Hf1 N2 Zr1 [P4/mmm, no. 123] was studied in LAK, where its electronic DOS in a window of about ±0.4 eV centered on the Fermi energy equals 0.305 states/eV per atom.
B4 Co6 Lu1 Y1 [P6/mmm, no. 191] was studied in DFT-r2SCAN, where its electronic DOS in a window of about ±0.4 eV centered on the Fermi energy equals 0.574 states/eV per atom.
gamma-MoC [P-6m2] was studied in DFT (LDA), where its electronic DOS in a window of about ±0.4 eV centered on the Fermi energy equals 0.225 states/eV per atom.
Within revPBE, Ir3Pd [Pm-3m] is found to have an electronic DOS in a window of about ±0.4 eV centered on the Fermi energy of 1.516 states/eV per atom and a mixing energy relative to Pd and Ir in the Fm3̄m structure of 191.3 meV atom⁻¹.
B2 MgAg was studied in TPSS, where its electronic DOS in a window of about ±0.4 eV centered on the Fermi energy equals 0.288 states/eV per atom.
rock-salt ZnTe [Fm3̄m, no. 225] was studied in DFT-PBEsol, where its electronic DOS in a window of about ±0.4 eV centered on the Fermi energy equals 0.459 states/eV per atom and its ΔE relative to the WZ phase equals 227.3 meV atom⁻¹.